1. In4TeSeS2 [#156]: r2SCAN+D3(BJ)-ATM CBM effective mass 0.14 m₀
2. gallium orthotantalate (GaTaO4) [#36]: DFT (PBE) CBM effective mass 0.67 m₀
3. 2H-WTe2 [P63/mmc], sheet, 1 layer: rev-vdW-DF2 CBM effective mass 0.32 m₀
4. Zn2PI [#160]: GLLB-SC CBM effective mass 0.20 m₀
5. Zr4YLa3O14 [#166]: DFT (PBE) CBM effective mass 0.86 m₀
6. Sn2Ge2Se3Te [Pm], sheet, 1 layer: rev-vdW-DF2 CBM effective mass 0.15 m₀
7. InGa2AlO6 [R3]: mBJ CBM effective mass 0.34 m₀
8. Ba2BiSbO4Cl2 [Amm2]: DFT (r2SCAN) CBM effective mass 0.79 m₀
9. ZnMgGe2O6 [#146]: DFT-LDA CBM effective mass 0.28 m₀
10. 4H-cadmium diiodide [#186]: PBE+D3(BJ) CBM effective mass 0.44 m₀
11. Al4GaInN6 [#8]: DFT (r2SCAN) CBM effective mass 0.27 m₀
12. Sn2GeS3Se3 [#157]: r2SCAN+D3(BJ)-ATM CBM effective mass 0.39 m₀
13. ordered Sr0.25Ca0.75O [#12]: DFT (PBEsol) (remark: doubtful) CBM effective mass 0.54 m₀
14. MoW3S12 [P4]: r2SCAN+D3(BJ) CBM effective mass 0.40 m₀
15. Nb2Pb4AlScO12 [#38]: TPSS (remark: doubtful) CBM effective mass 0.93 m₀
16. ordered GeS0.5Se0.5 [#11], nanosheet, 1L nanosheet: rev-vdW-DF2 CBM effective mass 0.28 m₀
17. BiSbBr6 [#146]: r2SCAN+rVV10 CBM effective mass 0.67 m₀
18. SnCd2SiO6 [#146]: AM05 CBM effective mass 0.19 m₀
19. SnPbCs2Br2Cl4 [#139]: DFT (r2SCAN) CBM effective mass 0.19 m₀
20. ZrMnO3 [#161]: DFT (PBE) (remark: not the ground state) CBM effective mass 2.39 m₀
21. GaAlBP3 [#6]: DFT (PBE) CBM effective mass 0.48 m₀
22. NbTaLi2O6 [#38]: DFT (PBEsol) (remark: doubtful) CBM effective mass 2.51 m₀
23. boron nitride (BN) [#187], nanosheet, 3 layers thick: DFT-LDA CBM effective mass 0.51 m₀
24. ordered HfS0.5Se1.5 [#6]: rev-vdW-DF2 CBM effective mass 0.43 m₀
25. ZnSnTe2 [#160], nanosheet, 2 layers thick: rev-vdW-DF2 CBM effective mass 0.34 m₀
26. ordered Ge1.5Sn1.5N4 [#174]: DFT (r2SCAN) CBM effective mass 0.18 m₀
27. 1T-SnSSe, nanosheet, 1L nanosheet: PBE+D3(BJ) CBM effective mass 0.34 m₀
28. ordered SnSe0.5S1.5 [#164], nanosheet, 1L nanosheet: r2SCAN+D3(BJ) CBM effective mass 0.36 m₀
29. ZrHfSiGeO8 [#6]: DFT (PBE) CBM effective mass 0.86 m₀
30. GeSeS [#24]: r2SCAN+D3(BJ) CBM effective mass 0.52 m₀
31. SnGeSi2O8 [#1]: DFT (PBE) CBM effective mass 0.68 m₀
32. GaAlCdTe4 [#82]: DFT-LDA CBM effective mass 0.47 m₀